{"compound": "ordered Zr2.5Ti0.5Pd5", "space_group": "No. 107", "method": "DFT-HSE06", "remark": "doubtful: it includes the strain energy of another functional's geometry", "enthalpy of formation [eV per atom]": -0.9}
{"compound": "Sc4NiCu2Ga", "space_group": "No. 166", "method": "DFT-PBEsol", "electronic density of states near the Fermi level (within about 0.2 eV) [states/eV per atom]": 0.716, "Hill shear modulus [GPa]": 43.45, "Young's modulus E in the Hill approximation [GPa]": 113.9, "c11 [GPa]": 162.0, "c12 [GPa]": 79.91, "c13 [GPa]": 59.34}
{"compound": "Ru4Pd2Ni2Si5Ge3", "space_group": "No. 8", "method": "DFT-r2SCAN", "mean nearest-neighbour (NN) distance of germanium for a coordination number of 6 [angstrom]": 2.483, "mean nearest-neighbour (NN) distance of silicon for a coordination number of 6 [angstrom]": 2.457}
{"compound": "Sc5S2", "space_group": "No. 15", "system": "(1 0 0) surface, film thickness 14.5 Å", "method": "DFT-HSE06", "remark": "doubtful: it includes the strain energy of another functional's geometry", "E_surf [J/m²]": 1.5}
{"compound": "CdPbAsSb", "space_group": "Cm", "method": "DFT (LDA)", "volume per atom [Å³/atom]": 32}
{"compound": "Ca2FeSbO6", "space_group": "P21/c", "system": "neutral Sb-on-Fe antisite, 40-atom cell", "method": "DFT-r2SCAN", "remark": "not the ground state", "total spin magnetic moment of the cell [μB]": 13, "largest on-site spin moment [μB]": 3.730}
{"compound": "Ta2Co3Si", "space_group": "No. 194", "system": "(10-10) surface, film thickness 8.3 Å", "method": "r2SCAN+rVV10", "remark": "doubtful: it includes the strain energy of another functional's geometry", "E_surf [J/m²]": 3.6}
{"compound": "Ba2PbB6O12", "space_group": "No. 148", "system": "neutral vacant O site (next to 1 B), 42-atom supercell", "method": "DD-RSH-CAM", "calculated widest DOS gap near the Fermi level E_F [eV]": 5.009, "calculated energy separation between the highest filled and lowest empty states [eV]": 5.009}
{"compound": "KCuTe", "space_group": "No. 194", "system": "neutral vacant Cu site, 24-atom supercell", "method": "DFT-r2SCAN", "average outward relaxation of the first-neighbor shell around the defect [angstrom]": -0.003, "maximum host-atom displacement [angstrom]": 0.095}
{"compound": "In6ReO12", "space_group": "No. 148", "system": "neutral vacant O site (3-fold site), 38-atom simulation cell, with respect to the elemental phases", "method": "DFT-PBEsol", "E_form [eV]": 3.8}
{"compound": "TlTe", "space_group": "C2/c", "system": "Pb substituting for Tl, 1 in 16", "method": "DFT-PBEsol", "remark": "doubtful", "electronic density of states near the Fermi level (within about 0.4 eV) [states/eV per atom]": 0.213}
{"compound": "Cr2ZrS4", "space_group": "No. 12", "system": "(0 0 1) surface, film thickness 10.8 Å", "method": "DFT-r2SCAN", "work function Φ [eV]": 4.5}
{"compound": "Ta3WRu2", "space_group": "P4/mmm", "method": "r2SCAN+D3(BJ)", "electronic density of states near the Fermi level (within about 0.4 eV) [states/eV per atom]": 0.697}
{"compound": "TiMnFePt", "space_group": "No. 216", "method": "DFT-r2SCAN", "remark": "doubtful: it includes the strain energy of another functional's geometry", "enthalpy of formation [eV per atom]": -0.4}
{"compound": "LiNbO3-type MgTiO3", "space_group": "No. 161", "system": "Sn dopant on a Mg site, 1 of 8 replaced", "method": "DFT-r2SCAN", "lattice constant a [angstrom]": 5.148, "cell length c [angstrom]": 13.71, "doped-site bond distance d_avg, averaged over the 6 nearest neighbours [angstrom]": 2.325, "volume change per atom [%]": 2.934}
{"compound": "TiIrRhIn", "space_group": "I-4m2", "system": "Mg substituting for In, 1 in 8", "method": "PET-MAD-S 1.6 (machine-learned potential)", "substitution energy [eV]": -0.3}
{"compound": "Ca2Hf3O8", "space_group": "No. 12", "method": "MACE-MPA-0 (machine-learned potential)", "volume per atom [Å³/atom]": 14}
{"compound": "Mg4TiSiO8", "space_group": "No. 12", "system": "neutral vacant Mg site (6-fold site), 28-atom supercell", "method": "DFT-r2SCAN", "total spin magnetic moment of the cell [μB]": 2, "largest on-site spin moment [μB]": 0.508}
{"compound": "CaPdCuZn", "space_group": "No. 160", "method": "PET-OMat-S (machine-learned potential)", "frequency of the lowest Γ-point optical mode (negative values denote imaginary frequencies) [cm⁻¹]": 79.19}
{"compound": "CoNi2", "space_group": "No. 15", "system": "(1 1 0) surface, film thickness 10.6 Å", "method": "GAM", "work function Φ [eV]": 4.4}
{"compound": "huanzalaite (MgWO4)", "system": "Rh dopant on a Mg site, 1 of 4 replaced", "method": "DFT-PBEsol", "substitution energy [eV]": 5.9}
{"compound": "Sn3GeO4", "space_group": "P1", "method": "DFT (LDA)", "remark": "doubtful: it includes the strain energy of another functional's geometry", "mixing enthalpy with respect to Pca21 GeO and Pca21 SnO [meV/atom]": -6.786}
{"compound": "K2P3", "space_group": "No. 70", "method": "BEEF-vdW", "calculated widest DOS gap near the Fermi level E_F [eV]": 1.155, "calculated energy separation between the highest filled and lowest empty states [eV]": 1.155}
{"compound": "Au9Ag2Sn", "space_group": "No. 123", "system": "neutral interstitial C, 24-atom simulation cell, with respect to the elemental phases", "method": "r2SCAN+SOC", "remark": "doubtful", "E_form [eV]": 3.9}